According to DD-r2SCAN + one-dimensional multiphonon theory with HSE06 coupling, Sn-site Cr (CrSn) in rutile SnO2 [No. 136] (net spin 2 μB at charge 0 and 3 μB at charge -1) (remark: other routes probably dominate; such values missed their lab check badly, and real capture can be far faster) has a direct multiphonon capture cross-section at 300 K (electron capture at charge 0) of 3.7e-22 cm².

At the HSE06 ΔSCF on r2SCAN+rVV10 geometries level, a surface P atom (bonded to 3 In, and to W of the adsorbate; 0.3 Å below the adsorbate-free surface's top heavy atom) beside the adsorbed product of the step WF6 → WF5* + F* on bare InP(110) (coverage 0.68 per nm²) (remark: its lab check passed, but had no case like this; the product may have lower forms; less sure, as electrons probably drifted into a level that the hole pulls down) shows a core-level P 2p3/2 binding energy (from the vacuum level of the adsorbate-free surface, calibrated to one measured line) of 133.81 eV and a core-level P 2p3/2 binding-energy shift (relative to the substrate's own line) of 0.47 eV.

According to PBEsol, the band of the Ga-O stretch of OH bonded to Ga and In (one mode per cell) at the reacting site before the step O-GaMe2* + H2O → O-GaMe(OH)* + CH4 (earlier: GaMe3 binds at O-H and loses Me as CH4) on amorphous InGaZnO4 with 6.9 OH per nm² (1.2 nm² cell) (remark: not checked against measurements; one small patch, and a learned potential made the glass; noisy force constants; less sure, as it couples to atoms that were held; rough, from few k-points) has an infrared intensity (per cell, summed over both in-plane directions) of 150 km/mol.

According to r2SCAN, an O atom (bonded to 4 In; 3.48 Å from the defect) (the lower in coupling of 2 such) at an O vacancy (charge +2; the missing O was bonded to 3 In; nearest metals In at 2.2 Å, In at 2.3 Å, In at 2.4 Å, In at 3.1 Å and In at 3.2 Å) in amorphous In2O3 (a-In2O3) (remark: such values missed their lab check; a learned potential made the glass) has a quadrupole coupling C_Q of ¹⁷O of -2.50 MHz and a field-gradient asymmetry η of 0.43.

At the LAK on r2SCAN geometries level, ZnO (P63mc) with P on 2.78% of the Zn sites (1.2×10²¹ cm⁻³) (periodic array of neutral dopants, at the undoped r2SCAN lattice, site symmetry m, no spin-orbit coupling) (remark: the same calculation in HSE06 missed its lab check; another form is close in energy, and other methods may prefer it) shows a Fermi level above the valence band edge of 2.665 eV, a rise of the absorption edge of 1.338 eV, an optical effective mass of the electrons of 0.511 m_e and a unscreened plasma energy of 1.78 eV.

According to PBE0-D3(BJ)//ωB97X-D3(BJ), the ligand redistribution RuH(O)F3(g) + SiH4(g) → RuH2(O)F2(g) + SiH3F(g) (remark: not checked against measurements; a species has a lower, rearranged form) has an activation enthalpy at 298 K (from separated reactants, singlet path) of 50.1 kJ/mol.

At the HSE06 level, near-interfacial oxygen vacancy in the Al2SiO5/GaN(0001) system (4.8 Å into the amorphous Al2SiO5 from interface 2, the N face, (000-1), of GaN against Al2SiO5, at a site bonded to 3 Al) (remark: one site in one model) shows a net spin moment (charge state 0) of 0.00 μB and a shortest distance across the vacancy, Al-Al (charge state 0) of 2.79 Å.

According to r2SCAN, an O atom (bonded to 3 Ga; 2.89 Å from the defect) (the higher in shift of 2 such) at interstitial H (charge -1; as a hydroxyl; nearest metals Ga at 2.3 Å, Zn at 2.4 Å, Ga at 2.6 Å, Ga at 3.1 Å and Zn at 3.2 Å) in amorphous Ga-Zn oxide (Ga:Zn = 5:1) (remark: not checked against measurements; a learned potential made the glass; metals trap two of the electrons; without the cell's charged background, about 0.2 eV higher per unit of positive charge; with the core hole its sign may differ) has an initial-state O 1s binding-energy shift (relative to its element's mean in the defect-free film) of 0.22 eV and an initial-state O 1s binding-energy shift (relative to the same atom without the defect) of -0.23 eV.

At the r2SCAN level, Al3Sc intermetallic [No. 221] (L12 structure, in compression along [110], other stresses relaxed) (remark: past the first instability in r2SCAN) shows a distance between the Al-Al neighbours that the load stretches most (at 18% compressive strain) of 2.961 Å, a distance between the Al-Al neighbours that the load stretches most (at 20% compressive strain) of 2.963 Å, a distance between the Al-Al neighbours that the load stretches most (at 22% compressive strain) of 2.976 Å, a distance between the Al-Al neighbours that the load stretches most (at 24% compressive strain) of 2.988 Å, a distance between the Al-Al neighbours that the load stretches most (at 26% compressive strain) of 2.985 Å and a distance between the Al-Al neighbours that the load stretches most (at 28% compressive strain) of 2.980 Å.

At the r2SCAN on r2SCAN+rVV10 geometries level, a surface Pd atom (bonded to H and 9 Pd, and to 2 B of the adsorbate; 0.1 Å above the adsorbate-free surface's top heavy atom) beside reacted B2H6 (split into B2H5 (on Pd) and H (on Pd)) on bare Pd(111) (coverage 0.95 per nm²) (remark: other products may be lower) shows a Bader charge of Pd (ground state) of -0.07 e and a Bader charge of Pd (with the core hole, counting its charge) of 0.13 e.

At the ωB97M-V/SMD//B3LYP-D4 with 12 explicit outer waters level, the aqueous equilibrium [SiO2(OH)2]²⁻ + C7H6O3 ⇌ [SiO(C7H4O3)(OH)2]²⁻ + H2O (ligand, in any protonation state: salicylate) (remark: not checked against measurements, and ωB97M-V/SMD's mean absolute error on binding constants is 2.5 log units) shows a log10 of the equilibrium constant at 25 °C of 5.6 and a standard Gibbs energy of reaction at 25 °C of -32.2 kJ/mol.

According to r2SCAN+rVV10, a C atom (in C9H15Pt; bonded to H, 2 C and Pt, and to Pt of the surface) of the adsorbed product of the step Pt(MeCp)Me3 → C9H15Pt* + H* (Pt(MeCp)Me3 dissociates at a C-H bond of the ring's methyl) on 0.25 ML O(fcc)/Pt(111)-(2×2) (coverage 0.94 per nm²) (remark: the program warned about the relaxation's electronic state; the product may have lower forms) has a bond length C-H of 1.09 Å, a shortest bond length C-C of 1.47 Å, a longest bond length C-C of 1.48 Å, a bond length C-Pt of 2.48 Å, a bond length C-Pt (to the surface) of 2.20 Å and a height above the adsorbate-free surface's top heavy atom of 1.2 Å.